DFT results

orthorhombic Rb2LiFeO4 (Cmc21) was studied in r2SCAN+U, where its V/N equals 16.4 Å³ per atom.
Within DFT (r2SCAN), orthorhombic Sr2Mn3Ti2O10 (Imm2) is found to have a V/N of 11.5 Å³ per atom.
Within r2SCAN+rVV10, rhombohedral Bi2InTe3Cl3 (R3) is found to have a V/N of 32.3 Å³ per atom.
Within DFT (r2SCAN), hexagonal KPt2Zn3 (P6/mmm) is found to have a V/N of 19.0 Å³ per atom.